Computed values

With HSE06, we obtain for a neutral Fe vacancy (VFe) (next to 6 Fe, 5 Mn and 3 Ni) in rhombohedral Mn3Fe3Ni (space group R3m) (28-atom cell, from the pure elements) (remark: doubtful: it includes the strain energy of another functional's geometry) an energy of formation of -1.37 eV. With PBEsol, we obtain for a neutral Mg vacancy in MgPd2Zn (space group P4/mmm) (32-atom cell, from the pure elements) an energy of formation of 2.21 eV.